Simulation summary

We ran MACE-MPA-0 (machine-learned potential) on Ti3Co3Ge2Si (P-6) and found that its Voigt–Reuss–Hill shear modulus is 71.91 GPa, its Hill Young's modulus EH is 190.5 GPa, its c11 is 252.2 GPa, its c12 is 123.6 GPa, its c13 is 157.3 GPa and its c33 is 249.7 GPa.
We ran PBEsol on YZnPO (R-3m) and found that its calculated band gap Eg is 1.2 eV.
We ran GFN1-xTB (tight binding) on 4H-germanium carbide (P6_3mc) and found that its average volume per atom is 12 Å³/atom.
When rock-salt AlAs (Fm-3m) is calculated with PET-OMAD-S (machine-learned potential), the enthalpy of formation is -0.2 eV per atom. In experiments on AlAs (F-43m), the formation enthalpy is -28 kcal/mol, or -0.607 eV/atom.
When Mg2SSe (P-4m2) (+1.2% biaxial strain in the (001) plane) is calculated with HSE06@PBE, the calculated band gap Eg is 3.7 eV.
We ran PBEsol on Ga5Al3P4As4 (R3m) (-1% biaxial strain in the (10-10) plane) and found that its relative change in the (10-10) interplanar spacing is 0.645 %.
When silver pyrovanadate (P-3m1) is calculated with PET-MAD-S 1.6 (machine-learned potential), the lowest zone-centre optic mode frequency (negative when imaginary) is -181.7 cm^-1.
When HfZrGe2O8 (Amm2) (on the lattice of HfZrTi2O8) is calculated with LDA, the calculated minimum vertical band gap is 0.841 eV.